Simulation summary

With GGA-PBEsol, we obtain for Sn2Si5C5 [Cm] a formation energy of 0.6 eV/atom.

Calculations on a (100)-oriented monoclinic RuNi7Si4 surface [C2/m] (film thickness 5.1 Å) with PET-OMat-S (machine-learned potential) yield a γ_surf of 1.9 J m-2.

Calculations on a (010)-oriented orthorhombic NbRu3Al2 surface [Cmmm] (film thickness 12.7 Å) with GGA-PBE (remark: doubtful: it includes the strain energy of another functional's geometry) yield a γ_surf of 2.1 J m-2.

Calculations on a neutral P vacancy (V_{P}) (next to 2 B) in tetragonal B3AlP4 [P-4m2] (pure-element reservoirs, 32-atom supercell) with MS2 (remark: doubtful: it includes the strain energy of another functional's geometry) yield a ΔE_f of 3.1 eV.

With LDA, we obtain for a neutral O vacancy (V_{O}) in tetragonal HfO2 [P4_2/nmc] (+1% biaxial (001) strain, 24-atom supercell, Hf-rich conditions) (remark: doubtful: it includes the strain energy of another functional's geometry) a ΔE_f of 1.2 eV.

Calculations on Ga substituting for Si in ZnSiN2 [R3m] (1 in 7) with GGA-PBEsol (remark: doubtful) yield a total spin moment m_s of the cell of 0.065 μ_B and a largest atomic spin magnetic moment of 0.010 μ_B.

With r²SCAN, we obtain for Zn-site Ga (Ga_{Zn}) in rhombohedral ScZnInO4 [R3m] (sublattice concentration 1/4) a lattice parameter a of 3.419 Å, a cell parameter along the c axis of 26.55 Å, a mean distance between the dopant and its 4 nearest neighbours of 1.913 Å and a volume change per atom of 0.796 %.

Calculations on a (010)-oriented orthorhombic Ta2O5 surface [Cmmm] (film thickness 13.0 Å) with GGA-PBE (remark: doubtful: it includes the strain energy of another functional's geometry) yield a γ_surf of 0.6 J m-2.

With BLYP, we obtain for beta-tin Si a DOS within ~0.4 eV of E_F of 0.348 states/eV per atom.

With GGA-PBEsol, we obtain for the (110) surface of TaNbC2 [P4/mmm] (8.9 Å film) (remark: doubtful) a DOS within ~0.2 eV of E_F of 0.419 states/eV per atom.

With HSE06@PBE, we obtain for a (001)-oriented anatase-type ZrO2 surface (film thickness 10.8 Å) a CBM depth below vacuum of 2.0 eV. Measurements on ZrO2 (phase not stated) find an electron affinity of 2.4 eV.

With GGA-PBE, we obtain for Si-site Sb (Sb_{Si}) in stishovite (SiO2) [P4_2/mnm] (sublattice concentration 1/8) a lattice parameter a of 4.356 Å, a cell parameter along the c axis of 2.777 Å, a mean distance between the dopant and its 6 nearest neighbours of 2.052 Å and a volume change per atom of 9.102 %.

Calculations on a (010)-oriented orthorhombic Ni2Ge surface [Pnma] (film thickness 7.6 Å) with GGA-PBEsol yield a γ_surf of 1.8 J m-2.

Calculations on a neutral Ge-on-Sn antisite defect (Ge_{Sn}) (next to 4 Ge) in trigonal ordered Sn0.25Si0.25Ge0.5 [P3m1] (pure-element reservoirs, 32-atom supercell) with rev-vdW-DF2 (remark: doubtful: it includes the strain energy of another functional's geometry) yield a ΔE_f of -0.3 eV.

With mBJ, we obtain for O-site N (N_{O}) (next to 2 Al and 1 Si) in monoclinic Ga2Al2SiO8 [Cm] (12.5% N substitution) a total spin moment m_s of the cell of 1 μ_B and a largest atomic spin magnetic moment of 0.598 μ_B.

Calculations on a (100)-oriented tetragonal GaAl2As3 surface [I-4m2] (film thickness 4.0 Å) with GGA-PBEsol yield a computed bandgap energy of 1.7 eV.